Ca8Rh (space group Fm-3m)
functional: MS2
remark: doubtful: it includes the strain energy of another functional's geometry
formation energy: -0.07 eV/atom

BaCd3O4 (space group Cmmm)
functional: DFT (PBEsol)
formation energy: -1.36 eV/atom

CaTiIrAl (space group F-43m)
functional: DFT (PBEsol)
formation energy: -0.40 eV/atom

TaVSi2As2 (space group P4mm)
functional: r2SCAN meta-GGA
formation energy: -0.50 eV/atom

Ti3VC3N (space group R3m)
functional: optB86b-vdW
remark: doubtful: it includes the strain energy of another functional's geometry
formation energy: -1.12 eV/atom

MgBi2O6 (space group Cmmm)
functional: SCAN
remark: doubtful: it includes the strain energy of another functional's geometry
formation energy: -1.29 eV/atom

C18H10Cl2O2Se2 (space group P-1)
functional: DFT-LDA
remark: doubtful: it includes the strain energy of another functional's geometry
formation energy: -0.09 eV/atom

Cs2Ag2ZrSe4 (space group C222)
functional: optB88-vdW
formation energy: -1.14 eV/atom

Nb2CrPt9 (space group P6_3/mmc)
functional: DFT (PBE)
formation energy: -0.50 eV/atom

sodium hexafluorohafnate (space group Immm)
functional: DFT (PBEsol)
formation energy: -3.34 eV/atom

La6InSn2 (space group P-62m)
functional: DFT-LDA
remark: doubtful: it includes the strain energy of another functional's geometry
formation energy: -0.52 eV/atom

V2MoSe6 (space group P-1), P-1 order
functional: rVV10
formation energy: -0.56 eV/atom